First-principles data

amorphous Ga-Zn mixed oxide with a molar Ga-to-Zn ratio of 2:1, Ga atom (neighbours O at 1.87, 1.88 and 1.93 Å; nearest metal Zn at 2.83 Å; 1.86 Å from the defect) with the most spin in its sphere at an O vacancy (charge +1; the missing O was bonded to 2 Ga and 1 Zn; nearest metals Ga at 1.9 Å, Zn at 2.2 Å, Ga at 2.7 Å, Ga at 3.1 Å and Ga at 3.3 Å) | r²SCAN (remark: not checked against measurements; a learned potential made the glass; this method's Ga and In couplings were 30 to 70% too small in two measured radicals; the isotropic part lacks core polarization; this form is never the stable one in HSE06) | isotropic ⁶⁹Ga hyperfine interaction A_iso 2852 MHz | ⁶⁹Ga principal hyperfine coupling (smallest in magnitude) 2783 MHz | principal ⁶⁹Ga hyperfine coupling constant of intermediate magnitude 2786 MHz | ⁶⁹Ga hyperfine coupling A_zz (largest-magnitude principal value) 2988 MHz
amorphous 3:1:1 indium-gallium-zinc oxide, Ga atom (neighbours O at 1.89, 1.95, 2.04, 2.05, 2.08 and 2.22 Å; nearest metal Ga at 2.89 Å; 6.03 Å from the defect) at an O vacancy holding one H (charge 0; as H on metal; the missing O was bonded to 2 In and 2 Zn; nearest metals Zn at 1.9 Å, In at 2.3 Å, In at 2.3 Å, Zn at 2.5 Å and Zn at 3.1 Å) | HSE06 on r²SCAN geometries (remark: not checked against measurements; a learned potential made the glass; it may ionize in a larger cell; this method's Ga and In couplings were 30 to 70% too small in two measured radicals; the isotropic part lacks core polarization; this form is never the stable one in HSE06) | isotropic ⁶⁹Ga hyperfine interaction A_iso 144 MHz | ⁶⁹Ga principal hyperfine coupling (smallest in magnitude) 140 MHz | principal ⁶⁹Ga hyperfine coupling constant of intermediate magnitude 141 MHz | ⁶⁹Ga hyperfine coupling A_zz (largest-magnitude principal value) 151 MHz
amorphous Ga-Zn mixed oxide with a molar Ga-to-Zn ratio of 1:1, Ga atom (neighbours O at 1.82, 1.82, 1.85 and 1.88 Å; nearest metal Zn at 2.88 Å; 4.63 Å from the defect) at an O vacancy holding one H (charge 0; as H on metal; the missing O was bonded to 1 Ga and 2 Zn; nearest metals Ga at 1.7 Å, Zn at 2.0 Å, Zn at 2.1 Å, Ga at 2.9 Å and Zn at 3.3 Å) | r²SCAN (remark: not checked against measurements; a learned potential made the glass; it may ionize in a larger cell; this method's Ga and In couplings were 30 to 70% too small in two measured radicals; the isotropic part lacks core polarization; this form is never the stable one in HSE06) | isotropic ⁶⁹Ga hyperfine interaction A_iso 113 MHz | ⁶⁹Ga principal hyperfine coupling (smallest in magnitude) 110 MHz | principal ⁶⁹Ga hyperfine coupling constant of intermediate magnitude 110 MHz | ⁶⁹Ga hyperfine coupling A_zz (largest-magnitude principal value) 120 MHz
amorphous 1:3:6 indium-gallium-zinc oxide, Ga atom (neighbours O at 1.86, 1.88 and 1.91 Å; nearest metal Ga at 2.68 Å; 4.28 Å from the defect) with the most spin in its sphere at an O vacancy holding one H (charge 0; as H on metal; the missing O was bonded to 1 Ga and 3 Zn; nearest metals Zn at 1.5 Å, Ga at 2.0 Å, Zn at 2.5 Å, Ga at 3.1 Å and Zn at 3.1 Å) | LAK on r²SCAN geometries (remark: not checked against measurements; a learned potential made the glass; the isotropic part lacks core polarization; this form is never the stable one in HSE06) | isotropic ⁶⁹Ga hyperfine interaction A_iso 2326 MHz | ⁶⁹Ga principal hyperfine coupling (smallest in magnitude) 2250 MHz | principal ⁶⁹Ga hyperfine coupling constant of intermediate magnitude 2251 MHz | ⁶⁹Ga hyperfine coupling A_zz (largest-magnitude principal value) 2475 MHz
amorphous Ga₂O₃, Ga atom (neighbours O at 1.86, 1.87, 1.88 and 1.98 Å; H at 1.97 Å; nearest metal Ga at 2.91 Å; 1.97 Å from the defect) at an O vacancy holding one H (charge 0; as H on metal; the missing O was bonded to 3 Ga; nearest metals Ga at 1.5 Å, Ga at 1.7 Å, Ga at 2.7 Å, Ga at 2.8 Å and Ga at 3.4 Å) | HSE06 on r²SCAN geometries (remark: not checked against measurements; a learned potential made the glass; this method's Ga and In couplings were 30 to 70% too small in two measured radicals; the isotropic part lacks core polarization; this form is never the stable one in HSE06) | isotropic ⁶⁹Ga hyperfine interaction A_iso 179 MHz | ⁶⁹Ga principal hyperfine coupling (smallest in magnitude) 168 MHz | principal ⁶⁹Ga hyperfine coupling constant of intermediate magnitude 171 MHz | ⁶⁹Ga hyperfine coupling A_zz (largest-magnitude principal value) 199 MHz
amorphous Ga-Zn mixed oxide with a molar Ga-to-Zn ratio of 1:5, Ga atom (neighbours O at 1.84, 1.89 and 1.91 Å; nearest metal Ga at 2.76 Å; 1.7 Å from the defect) with the most spin in its sphere at an O vacancy (charge +1; the missing O was bonded to 1 Ga and 3 Zn; nearest metals Ga at 1.7 Å, Zn at 2.0 Å, Zn at 2.6 Å, Zn at 2.8 Å and Ga at 3.2 Å) | r²SCAN (remark: not checked against measurements; a learned potential made the glass; this method's Ga and In couplings were 30 to 70% too small in two measured radicals; the isotropic part lacks core polarization; this form is never the stable one in HSE06) | isotropic ⁶⁹Ga hyperfine interaction A_iso 1988 MHz | ⁶⁹Ga principal hyperfine coupling (smallest in magnitude) 1914 MHz | principal ⁶⁹Ga hyperfine coupling constant of intermediate magnitude 1916 MHz | ⁶⁹Ga hyperfine coupling A_zz (largest-magnitude principal value) 2135 MHz
low-density amorphous InGaZnO₄ (5.24 g/cm³), Ga atom (neighbours O at 1.84, 1.84 and 1.89 Å; nearest metal Zn at 2.83 Å; 1.85 Å from the defect) with the most spin in its sphere at an O vacancy holding one H (charge 0; as H on metal; the missing O was bonded to 2 In, 1 Ga and 1 Zn; nearest metals Zn at 1.7 Å, Ga at 1.9 Å, In at 2.3 Å, In at 2.6 Å and In at 3.9 Å) | r²SCAN (remark: not checked against measurements; a learned potential made the glass; this method's Ga and In couplings were 30 to 70% too small in two measured radicals; the isotropic part lacks core polarization; this form is never the stable one in HSE06) | isotropic ⁶⁹Ga hyperfine interaction A_iso 1593 MHz | ⁶⁹Ga principal hyperfine coupling (smallest in magnitude) 1534 MHz | principal ⁶⁹Ga hyperfine coupling constant of intermediate magnitude 1535 MHz | ⁶⁹Ga hyperfine coupling A_zz (largest-magnitude principal value) 1712 MHz